Crystal & Space group & Functional & B0 [GPa] \\
\hline
CuZn5 & R32 & DFT-PBEsol & 111 \\